DFT results

* Sn2Sb2STe4 in P-3m1: r2SCAN+rVV10 (remark: without LO-TO splitting) highest optical phonon frequency at Γ 196 cm^-1
* D019 WCo₃, -1% biaxial strain parallel to (0001): PET-OMat-S (machine-learned potential) (remark: without LO-TO splitting) highest optical phonon frequency at Γ 312 cm^-1
* cubic Laves phase NbCr₂, +1.5% biaxial (001) strain at constant perpendicular cell length: DFT (PBEsol) (remark: without LO-TO splitting) highest optical phonon frequency at Γ 393 cm^-1
* AlTi₅ intermetallic in P-6m2, no. 187, pressure: 10 GPa: HSE06 hybrid DFT (remark: without LO-TO splitting) highest optical phonon frequency at Γ 372 cm^-1
* ordered Cd₀.₂₅Zn₀.₇₅Se₀.₇₅Te₀.₂₅ in P3m1, no. 156, under uniaxial strain of +1.5% in the [11-20] direction, other dimensions fixed: SevenNet-0 (machine-learned potential) (remark: without LO-TO splitting) highest optical phonon frequency at Γ 200 cm^-1
* Fr2K2OCl2 in I4/mmm: r2SCAN meta-GGA (remark: without LO-TO splitting) highest optical phonon frequency at Γ 266 cm^-1
* HfNbW2N4 in P3m1: SevenNet-l3i5 (machine-learned potential) (remark: without LO-TO splitting) highest optical phonon frequency at Γ 707 cm^-1
* yttrium nickel boride YNiB₂ in Amm2, no. 38, pressure: 2 GPa: HSE06 hybrid DFT (remark: without LO-TO splitting) highest optical phonon frequency at Γ 1050 cm^-1
* barium niobium oxide Ba₂Nb₂O₇ in C2/m, no. 12, pressure: 8 GPa: SevenNet-l3i5 (machine-learned potential) (remark: without LO-TO splitting) highest optical phonon frequency at Γ 852 cm^-1
* BiTeF in P6₃mc, no. 186, +2% biaxial (0001) strain at constant perpendicular cell length: AM05 (remark: without LO-TO splitting) highest optical phonon frequency at Γ 206 cm^-1
* yttrium gallium aluminum nitride Y₃GaAl₂N₆ in P3m1, no. 156: DFT (PBEsol) (remark: without LO-TO splitting) highest optical phonon frequency at Γ 780 cm^-1
* MgMnC₂O₆ in R-3, no. 148, -1.5% biaxial (10-10) strain at constant perpendicular cell length: r2SCAN meta-GGA (remark: without LO-TO splitting) highest optical phonon frequency at Γ 1460 cm^-1
* ordered Si₀.₅Ge₀.₂₅Sn₀.₂₅ in Cm, no. 8, -0.5% uniaxial strain parallel to [010]: r2SCAN meta-GGA (remark: without LO-TO splitting) highest optical phonon frequency at Γ 432 cm^-1
* Cs2NaAuO in P4/mmm: PBEsol+D3 (remark: without LO-TO splitting) highest optical phonon frequency at Γ 462 cm^-1
* LaNb2Ru3 in P4/mmm: DFT (PBEsol) (remark: without LO-TO splitting) highest optical phonon frequency at Γ 256 cm^-1
* ZrGeSb in P4/nmm, no. 129, +1% uniaxial strain parallel to [001]: HSE06 hybrid DFT (remark: without LO-TO splitting) highest optical phonon frequency at Γ 214 cm^-1
* ordered Hg₀.₂₅Zn₀.₇₅Se₀.₅Te₀.₅ in R3m, no. 160, +1% uniaxial strain parallel to [1-100]: MACE-MPA-0 (machine-learned potential) (remark: without LO-TO splitting) highest optical phonon frequency at Γ 202 cm^-1
* calcium magnesium vanadium iodide CaMgVI₆ in P312, no. 149, +1% biaxial strain parallel to (0001): r2SCAN+D3(BJ) (remark: without LO-TO splitting) highest optical phonon frequency at Γ 223 cm^-1
* MoRuNiAl intermetallic in F-43m, no. 216: r2SCAN meta-GGA (remark: without LO-TO splitting) highest optical phonon frequency at Γ 312 cm^-1
* RbK3Na2Sb2 in P3m1: HSE06 hybrid DFT (remark: without LO-TO splitting) highest optical phonon frequency at Γ 149 cm^-1
* francium lithium sulfide FrLi₃S₂ in P-3m1, no. 164: DFT (PBEsol) (remark: without LO-TO splitting) highest optical phonon frequency at Γ 666 cm^-1
* ScCuOSe in P4/nmm, no. 129: r2SCAN meta-GGA (remark: without LO-TO splitting) highest optical phonon frequency at Γ 568 cm^-1
* gold tungsten sulfide Au₂WS₄ in I-42m, no. 121: rVV10 (remark: without LO-TO splitting) highest optical phonon frequency at Γ 413 cm^-1
* copper tin oxide CuSn₃O₄ in Amm2, no. 38: r2SCAN+rVV10 (remark: without LO-TO splitting) highest optical phonon frequency at Γ 552 cm^-1